Compound, Space group, System, Functional, Remark, Result
cristobalite-like GeSe2, No. 122, Ta interstitial defect (Ta_{i}), DD-RSH-CAM, "a lower state may be missing; spin-orbit coupling matters here, and is left out; less sure for a partly filled d or f shell; a charge may not be stable; this method missed its lab check", transition level above valence band (+2/+1) 1.37 eV; transition level below conduction band (+2/+1) 1.48 eV; transition level above valence band (+1/0) 1.54 eV; transition level below conduction band (+1/0) 1.31 eV; transition level above valence band (-2/-3) 2.58 eV; transition level below conduction band (-2/-3) 0.27 eV
NH2O⁻-mediated Si–N bond breaking in the Si(NH2)3-N(SiH3)2 cluster model of silicon nitride in water, -, "3 extra explicit H2O, [etchant] = 1 M, associative pathway", r2SCAN-D4/SMD//B3LYP-D4, this method missed its lab check, Gibbs energy of the product complex relative to the separated reactants (25 °C) -20.7 kJ/mol